First-principles data

crystal, space group, method, result
BaLa₅Se₈, I4̄, r²SCAN+rVV10, states at the Fermi level per eV per atom of its element (Ba 5d) 0.39; states at the Fermi level per eV per atom of its element (La 5d) 1.13; states at the Fermi level per eV per atom of its element (La 4f) 0.40; states at the Fermi level per eV per atom of its element (Se 4p) 0.068
Ca2MnRhO6, P21/m, r²SCAN+U, states at the Fermi level per eV per atom of its element (Ca 3d) 0.026; states at the Fermi level per eV per atom of its element (Mn 3d) 0.092; states at the Fermi level per eV per atom of its element (Rh 4d) 1.68; states at the Fermi level per eV per atom of its element (O 2p) 0.26
Ba₂ZnPtO₆, Fm3̄m, DFT (r2SCAN), states at the Fermi level per eV per atom of its element (Ba 5d) 0.070; states at the Fermi level per eV per atom of its element (Zn 3d) 0.014; states at the Fermi level per eV per atom of its element (Pt 5d) 0.96; states at the Fermi level per eV per atom of its element (O 2p) 0.31
LuBe₁₃, Fm3̄c, DFT (r2SCAN), states at the Fermi level per eV per atom of its element (Lu 5d) 0.54; states at the Fermi level per eV per atom of its element (Lu 4f) 0.003
MgHfIr2, Fm-3m, DFT (r2SCAN), states at the Fermi level per eV per atom of its element (Hf 5d) 0.035; states at the Fermi level per eV per atom of its element (Ir 5d) 0.049
YScInGa, P4mm, DFT (r2SCAN), states at the Fermi level per eV per atom of its element (Y 4d) 0.77; states at the Fermi level per eV per atom of its element (Sc 3d) 0.76; states at the Fermi level per eV per atom of its element (In 5s) 0.047; states at the Fermi level per eV per atom of its element (In 5p) 0.21; states at the Fermi level per eV per atom of its element (Ga 4s) 0.055; states at the Fermi level per eV per atom of its element (Ga 4p) 0.21
EuAgScS3, C2/m, DFT (r2SCAN), states at the Fermi level per eV per atom of its element (Ag 4d) 0.004; states at the Fermi level per eV per atom of its element (Eu 5d) 0.022; states at the Fermi level per eV per atom of its element (Eu 4f) 1.42; states at the Fermi level per eV per atom of its element (Sc 3d) 0.033; states at the Fermi level per eV per atom of its element (S 3p) 0.011
Ti₅Ga₂Ge, I4/mcm, DFT (r2SCAN), states at the Fermi level per eV per atom of its element (Ti 3d) 0.83; states at the Fermi level per eV per atom of its element (Ga 4s) 0.011; states at the Fermi level per eV per atom of its element (Ga 4p) 0.18; states at the Fermi level per eV per atom of its element (Ge 4s) 0.005; states at the Fermi level per eV per atom of its element (Ge 4p) 0.072